Calculated properties

hexagonal perovskite Ta<sub>4</sub>Ba<sub>5</sub>O<sub>15</sub>; GGA-PBEsol (remark: without LO-TO splitting); highest Γ-point phonon frequency 850 cm^-1
Mo-Mn-Al compound MoMn<sub>2</sub>Al in #225; vdW-DF2 (remark: without LO-TO splitting); highest Γ-point phonon frequency 324 cm^-1
magnesium molybdenum nitride (MgMoN<sub>2</sub>) in #194, biaxially strained by +3% in the (10-10) plane; r2SCAN+D3(BJ) (remark: without LO-TO splitting); highest Γ-point phonon frequency 762 cm^-1
B<sub>5</sub>N<sub>2</sub>As<sub>3</sub> in #160, at p = 3 GPa; GGA-PBEsol (remark: without LO-TO splitting); highest Γ-point phonon frequency 1099 cm^-1
Mn-Pd-Cu compound MnPd<sub>2</sub>Cu in #225; r²SCAN (remark: without LO-TO splitting); highest Γ-point phonon frequency 219 cm^-1
Al3N2P in P3m1; BEEF-vdW (remark: without LO-TO splitting); highest Γ-point phonon frequency 703 cm^-1
potassium silver fluoride (KAgF<sub>2</sub>) in #194; GGA-PBEsol (remark: without LO-TO splitting); highest Γ-point phonon frequency 339 cm^-1
AlGaB<sub>3</sub>N<sub>5</sub> in #160, at p = 10 GPa; PET-OMAD-S (machine-learned potential) (remark: without LO-TO splitting); highest Γ-point phonon frequency 1234 cm^-1